Computed values

calcium titanium lead oxide Ca₂TiPbO₆ (Fm3̄m, no. 225) by GGA-PBEsol → electron effective mass 0.38 mₑ
ZrSiC₂ (R3m, no. 160) by optB88-vdW → electron effective mass 0.47 mₑ
copper indium chloride CuInCl₄ (P2/m, no. 10) by LDA (remark: doubtful: the gap is so narrow that the bands may be inverted) → electron effective mass 0.53 mₑ
CsLiSO (P3m1, no. 156), constrained to the RbLiSO lattice by PBE+SOC → electron effective mass 0.66 mₑ
cubic AlBiO₃ by r2SCAN+SOC → electron effective mass 0.22 mₑ
Si₂GeO₆ (C2, no. 5), biaxial ε_∥ = +1.6%, (001) plane by GGA-PBEsol → electron effective mass 0.53 mₑ
ferroelectric orthorhombic HfO₂, biaxial ε_∥ = +2%, (001) plane by SCAN → electron effective mass 1.92 mₑ
sodium copper phosphide Na₂CuP (Cmcm, no. 63), uniaxially strained by -1.2% along [100] by GGA-PBEsol → electron effective mass 0.24 mₑ
In₄BP₅ (Cm, no. 8), biaxial ε_∥ = +2%, (001) plane by r²SCAN → electron effective mass 0.30 mₑ
In2Ga3AlN6 (Cm), +0.75% biaxial strain in the (100) plane by GGA-PBEsol → electron effective mass 0.10 mₑ
CO₂ (P6₂22, no. 180) by r²SCAN → electron effective mass 1.22 mₑ
InGaSSe (R3m, no. 160), uniaxially strained by -3% along [112̄0] by r2SCAN+D3(BJ) → electron effective mass 0.16 mₑ
cubic perovskite CsSrF₃ by LDA → electron effective mass 0.45 mₑ
tungsten molybdenum selenide WMo₃Se₈ (Pmm2, no. 25), biaxial ε_∥ = -1.5%, (010) plane by GFN1-xTB (tight binding) (remark: doubtful: it relaxed to a cell whose proportions differ from the given one's by over 8%) → electron effective mass 0.77 mₑ
AlBNAs (P6̄m2, no. 187) by PBEsol+D3(BJ) → electron effective mass 0.16 mₑ
silver yttrium bromide Ag₃YBr₆ (Fm3̄m, no. 225) by GGA-PBE (remark: doubtful: the gap is so narrow that the bands may be inverted) → electron effective mass 0.32 mₑ